First-principles data

clean W(110), surface W atom (bonded to 10 W, and to B and 2 Cl of the adsorbate; 0.2 Å above the adsorbate-free surface's top heavy atom) beside reacted BCl3 (split into BCl (on W) and 2 × Cl (on W)), θ = 0.88 nm⁻² by PBEsol ΔSCF on r2SCAN+rVV10 geometries (remark: its lab check passed, but had no case like this; other products may be lower) → W 4f7/2 core-level binding energy (CLBE, Fermi-level reference, aligned to one measured peak) 31.51 eV, binding energy offset of the tungsten 4f7/2 photoemission peak from the substrate's own peak 0.12 eV